r²SCAN ΔSCF on r²SCAN+rVV10 geometries predicts that a Mo atom (bonded to 2 O and 2 Cl, and to O of the surface) of intact adsorbed MoO2Cl2 on clean hexagonal La2O3(0001) (θ = 0.83 nm⁻²) (remark: its lab check passed, but had no case like this; its calibration, in a metal, may not carry over; a little less sure, as it converged slowly; less sure for a transition metal in a compound) has a core-level Mo 3d5/2 binding energy (from the vacuum level of the adsorbate-free surface, calibrated to one measured line) of 236.99 eV.
optB86b-vdW on r²SCAN geometries predicts that Sb on N's site in Ti2N (P42/mnm) (remark: not checked against measurements) has a solution energy (against bulk Sb and N2) of 9.01 eV.
harmonic transition-state theory on r²SCAN+rVV10//rev-vdW-DF2 predicts that the surface reaction SiH2_ads → SiH_ads + H_ads on single-crystal Pt(111) (remark: the same calculation in rev-vdW-DF2 missed its lab check on barriers; the saddle is mainly another motion than the bond's breaking) has a log10 of the forward rate constant in s⁻¹ (200 °C) of 12.8, a log10 of the forward rate constant in s⁻¹ (300 °C) of 12.7, a log10 of the forward rate constant in s⁻¹ (400 °C) of 12.7 and a log10 of the backward rate constant in s⁻¹ (300 °C, per site at unit coverages) of 3.2.
r2SCAN meta-GGA predicts that an O atom (bonded to 1 In and 3 Zn; 2.95 Å from the defect) at an O vacancy (charge +2; the missing O was bonded to 2 In and 1 Zn; nearest metals In at 2.4 Å, In at 2.4 Å, Zn at 2.7 Å, Zn at 3.0 Å and Zn at 3.4 Å) in a-InZnO (In:Zn = 1:3) (remark: not checked against measurements; a learned potential made the glass; without the cell's charged background, about 0.2 eV higher per unit of positive charge; with the core hole its sign may differ) has an initial-state O 1s binding-energy shift (relative to its element's mean in the defect-free film) of 0.48 eV and an initial-state O 1s binding-energy shift (relative to the same atom without the defect) of 0.25 eV.
DFT (PBEsol) gives the band of the Hf-O stretch of OH bonded to Hf (mixed with the torsion of OH bonded to Hf; one mode per cell) at the reacting site before the step O-H* + AlMe3 → O-AlMe2* + CH4 on hydroxylated m-HfO2(-111) surface (OH coverage: 2.3 nm⁻² terminal, 2.3 nm⁻² bridging) (supercell cross-section 1.3 nm²) (remark: such values missed their lab check in r2SCAN+rVV10) a harmonic wavenumber of 508 cm-1.
HSE06 hybrid DFT predicts that Na in an interstitial position in distorted-rutile NbO2 (I41/a) (atoms exchanged with reservoirs of the pure elements) (remark: a lower state may be missing; not checked against measurements) has a formation energy with Fermi level in mid gap of 1.67 eV, a most stable charge with Fermi level in mid gap of 1 e, a formation energy with Fermi level at valence band top (charge +1) of 0.92 eV and a formation energy with Fermi level at valence band top (charge 0) of 2.15 eV.
r2SCAN meta-GGA predicts that a freestanding 1.2-nm-diameter nanowire oriented along the [100] direction of TaP (I41md) (24-atom Ta12P12 repeat unit) (remark: magnetic here, unlike the bulk, perhaps spuriously) has a mean change in bond length on relaxing from the ideal cut of -0.8 %.
r²SCAN+rVV10 gives wurtzite-structure AlN containing 8.33 at.% magnesium and 8.33 at.% zirconium relative to total cations ((0001) film, +1% biaxial strain, one Al40Mg4Zr4N48 SQS, lowest-barrier unconstrained switching path found, 48 f.u.) (remark: not checked against measurements) a switching barrier of 75.4 meV per formula unit.
ωB97M-V/SMD//B3LYP-D4 predicts that Ta–O bond cleavage in TaO(OH)2-OTaO(OH)2 (a cluster model of Ta2O5) by H3PO4 in aqueous solution (no added explicit water, 1 mol L⁻¹ etchant, pathway initiated by coordination of the incoming group at the metal) (remark: this method missed its lab check; the metal has fewer neighbors than in many solids, so may react far more easily than its film; the metal may hold too few waters; ωB97M-V's barriers on metals are below measured ones; forms with a further bridge, which can be much lower, were left out) has a Gibbs energy barrier at 25 °C (largest rise from the reactants or any minimum reached first) of 64.8 kJ/mol and a log10 of the Eyring rate per bond in s⁻¹ (25 °C, 1 mol/L of etchant) of 1.4.
HSE06 hybrid DFT predicts that a Tc-for-Si substitution in β-Si3N4 (P63/m) (overall spin moment 1 μB when the defect charge is -2, 0 μB when it is -3, metastable arrangement when it is -3) (remark: one charge is never the lowest (negative U)) has a transition level above valence band (-2/-3) of 5.66 eV and a transition level below conduction band (-2/-3) of 0.11 eV.
r²SCAN+rVV10 predicts that the reaction Si-OH + H2S → Si-SH + H2O of one molecule with one Si-OH bond in amorphous Si36O75H6 cell representing SiO2 with one OH per six silicon atoms (at one 1.61 Å bond picked for a low transition state, with the attacked Si bonded to 4 O, and the leaving O to 1 H and 1 Si at an angle of 119° to the bond, with the molecule beside it, before it reacts) (remark: the glass is a bond-switching model) has a distance from the attacked Si to the leaving O of 1.62 Å, a distance from the attacked Si to the molecule's S of 4.08 Å, a distance from the molecule's S to the transferred H of 1.34 Å and a distance from the leaving O to the transferred H of 3.52 Å.
HISS gives an O vacancy with added 2 H near the interface of amorphous Al2O3 on β-Ga2O3(-201) (3.3 Å into the β-Ga2O3 from interface 1) (remark: one site in one model; includes a wider rearrangement of the stack; its depth differs with its charge; not checked against measurements) a binding energy (positive if bound) relative to 2 free H atoms (charge +2 before and after) of 6.02 eV and a binding energy (positive if bound) relative to 2 free H atoms (Fermi level at mid-gap of β-Ga2O3) of 6.02 eV.
PBEsol ΔSCF on r²SCAN+rVV10 geometries gives an N atom (bonded to 2 C and Si) of intact adsorbed SiH3(NiPr2) on pristine p(2×2)-reconstructed Ge(100) with buckled dimers (θ = 0.78 nm⁻²) (remark: its lab check passed, but had no case like this) a core-level N 1s binding energy (from the vacuum level of the adsorbate-free surface, calibrated to one measured line) of 403.51 eV.
r²SCAN on r²SCAN+rVV10 geometries predicts that a surface Ga atom (bonded to 3 N, and to O of the adsorbate; level with the adsorbate-free surface's top heavy atom; Ga-N 1.91 to 1.98 Å, Ga-adsorbate O 1.87 Å) beside reacted hexafluoroacetylacetone (enol) (split into C5HF6O2 (on Ga and N) and H (on N)) on bare, unpassivated (10-10) GaN (θ = 1.01 nm⁻²) (remark: other products may be lower) has a Bader charge of Ga (ground state) of 1.70 e and a Bader charge of Ga (with the core hole, counting its charge) of 2.02 e.
r2SCAN meta-GGA gives a defect pair of a Mo-for-In substitution and a N-for-O substitution in bixbyite In2O3 (charge +2, C1 symmetry, atom: the defect's N, with 1 Mo, 3 In and 5 O as neighbours) a single-atom (Einstein) wavenumber (stiffest axis, with all other atoms held) of 853 cm-1, a single-atom (Einstein) wavenumber (middle axis, with all other atoms held) of 387 cm-1 and a single-atom (Einstein) wavenumber (softest axis, with all other atoms held) of 336 cm-1.
r²SCAN+rVV10 with HSE06 band edges predicts that a Sc-for-Mo substitution in 2H-MoTe2 (remark: such peaks were too low in GaN; this method missed its lab check on levels) has an emission peak if radiative (electron capture at charge 0) of 0.67 eV.
r2SCAN meta-GGA predicts that an O atom (bonded to 3 In and 1 Zn; 3.79 Å from the defect) at an O vacancy holding one H (charge +1; as H on metal; the missing O was bonded to 2 Ga and 1 Zn; nearest metals Ga at 1.7 Å, Zn at 2.1 Å, Ga at 2.8 Å, Zn at 2.9 Å and In at 3.4 Å) in In-Ga-Zn oxide (amorphous, 2:1:2 metal atomic ratio) (remark: such values missed their lab check; a learned potential made the glass; includes a lasting rearrangement of the glass) has a quadrupole coupling C_Q of ¹⁷O of -2.27 MHz and a field-gradient asymmetry η of 0.73.
r²SCAN+rVV10 predicts that wurtzite GaN with Li on 16.7% of the cation sites and Ta on 16.7% of the cation sites (stress-free, one quasi-random Ga32Li8Ta8N48 cell, uniform polarization reversal through the layered hexagonal structure) (remark: this method missed its lab check; real films switch at far lower fields) has an intrinsic coercive field from the path's steepest slope (forward) of 16.0 MV/cm and an intrinsic coercive field from the path's steepest slope (backward) of 18.1 MV/cm.
HSE06-D3(BJ)//r²SCAN+rVV10 gives the etch step (*Si)SiH3 + *Si-H → *Si-*Si + SiH4(g) (SiH4 leaving, with a neighbour's H; once the site has reacted with 2 H2) on slab of Si(110) whose top-layer atoms are each capped with one H (supercell cross-section 1.25 nm²) (remark: not checked against measurements; may include the relief of strain in an etched pit) a reaction energy (to the adsorbed products, before desorption) of 0.11 eV.
HISS predicts that a regular O atom (as a self-trapping site) near the interface of SiO2 on the polar faces of 4H-SiC (1.0 Å into the amorphous SiO2 from interface 1, the Si face, (0001), of 4H-SiC against SiO2, at a site bonded to 2 Si, Fermi level at the VBM of 4H-SiC) (remark: one site in one model; not checked against measurements) has a formation energy from the neutral site as built (charge 0) of 0.00 eV.
r²SCAN molecular dynamics predicts that the recoil ejection of Mo from the surface of clean (211) surface of molybdenum (outward normal kick of 9.333 eV, Mo site with 12 Mo-Mo bonds to the surface, 1.05 Å down from the uppermost atom, 0.97 nm² surface cell at 0 K, one trajectory) has a greatest force pulling the Mo back of 3.12 eV/Å, a rise of the Mo at the greatest force of 0.49 Å, an angle of its flight from the normal (as the Mo comes clear) of 5 degrees, a kinetic energy of its lateral motion (as the Mo comes clear) of 0.00 eV, a kinetic energy of the slab (as the Mo comes clear) of 0.42 eV and a largest displacement in the slab (as the Mo comes clear) of 0.27 Å.
r²SCAN+rVV10 on rescaled r²SCAN geometries predicts that P in an interstitial position in TiSi (Pnma) (p(PH3) = p(H2) = 1 bar, assuming no compound formation) (remark: not checked against measurements) has a log10 of the solubility in P atoms per host atom (100 °C) of -37.7, a log10 of the solubility in P atoms per host atom (400 °C) of -20.7 and a log10 of the solubility in P atoms per host atom (800 °C) of -12.7.
harmonic transition-state theory on RPBE//rev-vdW-DF2 gives the dissociation of Ru(cyclo[C(CHCH3)CHCHCHCHCH])(CHD)* into Ru(CHD)* and cyclo[C(CHCH3)CHCHCHCHCH]* on the Ru(0001) surface (chd: 1,3-cyclohexadiene) (remark: the barrier may be too low, as DFT didn't follow the whole path) a log10 of the backward rate constant in s⁻¹ (300 °C, per site at unit coverages) of 0.3.
r2SCAN meta-GGA predicts that a Zn atom (bonded to 3 O; to 4 O without the defect; 1.92 Å from the defect) at an O vacancy (charge 0; the missing O was bonded to 1 Ga and 2 Zn; nearest metals Zn at 1.5 Å, Ga at 1.7 Å, Zn at 1.9 Å, Ga at 3.2 Å and In at 3.6 Å) in In-Ga-Zn oxide (amorphous, 1:4:1 metal atomic ratio) (remark: not checked against measurements; a learned potential made the glass; includes a lasting rearrangement of the glass; with the core hole its sign may differ) has an initial-state Zn 1s binding-energy shift (relative to its element's mean in the defect-free film) of 1.00 eV and an initial-state Zn 1s binding-energy shift (relative to the same atom without the defect) of 0.68 eV.